According to r2SCAN, GaMgCa (space group Pmmn, #59) (remark: metallic, and in good metals electrons carry most of the heat) has a B/G ratio of 1.61, a longitudinal wave velocity of 4.98 km s⁻¹, a transverse sound velocity of 2.90 km s⁻¹, an average elastic wave velocity vm of 3.22 km s⁻¹, a T_Debye of 330 K and a κph,min of 0.71 W/m-K. According to r2SCAN, GdS₂ (gadolinium disulfide) (space group P2₁/c, #14) has an energy offset ΔE to the next same-spin valence band of 0.00 eV. According to r2SCAN, WMo2 (space group C2/m) has a Bader volume averaged over W sites of 16.5 Å3 and a Bader volume averaged over Mo sites of 15.3 Å3. According to r2SCAN, RuCo₂Zr₆ (space group Immm, #71) has an interband contribution to ε2 at 3 eV of 18 and an interband contribution to ε2 at 5 eV of 9.7. According to r2SCAN, Mg3Cu2Al7 (space group R-3m) has a modulus of rigidity (G) of 34.3 GPa, an E of 89.9 GPa, a Poisson's ratio of 0.31, a density of 3.14 g/cm3, a bulk modulus of 78.4 GPa and a universal anisotropic index of 0.57. According to r²SCAN+rVV10, 1T-SnSeS has a Bader volume averaged over Sn sites of 15.6 Å3, a Bader volume averaged over Se sites of 30.3 Å3 and a Bader volume averaged over S sites of 28.1 Å3. At the r²SCAN+U level, Ni₅Ca₆O₁₅ (space group C2, #5) shows a depth of the opposite-spin VBM below the overall VBM of 0.68 eV and an onset of opposite-spin states above the bottom of the conduction band of 0.23 eV. At the r2SCAN level, TiSc₄Sb₅ (space group I4/mmm, #139) shows a plasma frequency ωp of 2.22 eV, an rms band velocity at the Fermi level of 3.40 ×10⁵ m/s, a product of resistivity and mean free path of 36.7 ×10⁻¹⁶ Ω m², a lowest free-carrier plasma energy of 2.09 eV, a largest intraband plasma frequency of 2.29 eV and a ρ0λ along the best axis of 34.5 ×10⁻¹⁶ Ω m². According to HSE06, CrMn₂NaF₈ (space group Cmmm, #65) has a theoretical minimum direct band gap of 3.94 eV. According to r2SCAN, Nb₂Si (space group Pnma, #62) has a bulk elastic modulus of 197 GPa. At the r2SCAN level, Cu₅Pd₇Y (space group Imm2, #44) shows an interband contribution to ε2 at 3 eV of 15 and an interband contribution to ε2 at 5 eV of 5.3. At the r²SCAN+rVV10 level, C30H24Cl6N4O8Zn2 (space group P-1) shows a theoretical electronic band gap of 2.13 eV. At the r2SCAN level, TaK₂F₆ (space group P4₂/mnm, #136) shows a density-of-states mass of conduction electrons of 16 m_0, a conduction band effective density of states Nc at room temperature of 1.6e+21 cm^-3, an energy separation to the next conduction band of the same spin of 0.00 eV, a separation between the spin-up and spin-down conduction band minima of 0.47 eV, a hole DOS mass mdh of 20 m_0 and an effective valence band density of states (300 K) of 2.3e+21 cm^-3. At the r2SCAN level, MgRh4Zn2In (space group P4/mmm) shows a bulk elastic modulus of 170 GPa. At the r2SCAN level, PdRb₂O₂ (space group Immm, #71) shows an electron effective mass along the b axis of 1.8 m_0, a me* along a of 3.6 m_0 and an electron effective mass along c of 6.4 m_0. According to r²SCAN+rVV10, AgTl₂GeBr₅ (space group Cmc2₁, #36) has a number of electrons in occupied 6s states per Tl atom of 2.0, a mean energy of the filled thallium 6s states measured from the valence band edge of -3.85 eV, a number of electrons in occupied 6p states per Tl atom of 0.8, a number of electrons in occupied 4d states per Ag atom of 9.9, a mean energy of the filled silver 4d states measured from the valence band edge of -2.23 eV and a number of electrons in occupied 4s states per Ge atom of 1.9. At the r2SCAN level, LaInTeO6 (space group P-31c) shows a number of electrons in occupied 5p states per In atom of 0.7, a mean energy of the filled indium 5p states measured from the valence band edge of -2.89 eV, a number of electrons in occupied 5s states per Te atom of 0.7, a mean energy of the filled tellurium 5s states measured from the valence band edge of -8.71 eV, a number of electrons in occupied 5p states per Te atom of 1.2 and a mean energy of the filled tellurium 5p states measured from the valence band edge of -4.73 eV. At the r2SCAN level, AgPd₁₄Sb (space group P4/mmm, #123) shows a volume of 15.3 Å^3/atom. According to r2SCAN, AlZrSi (space group Cmcm, #63) (remark: metallic, and in good metals electrons carry most of the heat) has a B/G ratio of 1.82, a longitudinal wave velocity of 6.92 km s⁻¹, a transverse sound velocity of 3.90 km s⁻¹, an average elastic wave velocity vm of 4.33 km s⁻¹, a T_Debye of 503 K and a κph,min of 1.2 W/m-K. At the r2SCAN level, Fe12CoGe3 (space group Pm-3m) shows a formation enthalpy of -0.03 eV per atom. At the r²SCAN+rVV10 level, BaPdZnSb2 (space group P4/nmm) shows an average partial charge on barium by Bader partitioning of 1.29 e, an average partial charge on palladium by Bader partitioning of -0.67 e, an average partial charge on zinc by Bader partitioning of 0.16 e and an average partial charge on antimony by Bader partitioning of -0.39 e. According to r²SCAN+rVV10, ordered Cs₀.₆Li₀.₄I (space group Imm2, #44) has a me* along a of 0.31 m_0, an electron effective mass along c of 0.52 m_0 and an electron effective mass along the b axis of 0.73 m_0. According to r²SCAN+SOC, Ga₂Te₂S (space group Imm2, #44) has a r2SCAN Eg w/ SOC of 1.59 eV. At the r2SCAN level, InAu₇Ca₂ (space group P4̄m2, #115) shows an electric field gradient Vzz at Ca of 2.59 ×10²¹ V/m², a calcium electric field gradient (EFG) asymmetry parameter of 0.22, a magnitude of the Ca quadrupole coupling constant of 2.55 MHz, a highest zero-field quadrupole resonance frequency of the Ca nuclei of 0.545 MHz, an electric field gradient Vzz at In of -1.36 ×10²¹ V/m² and an indium electric field gradient (EFG) asymmetry parameter of 0.00.